DFT results

| crystal | symmetry | theory | ΔEf [eV atom⁻¹] |
|---|---|---|---|
| CaMg5Ta2O2N6 | Pm | r²SCAN | -1.65 |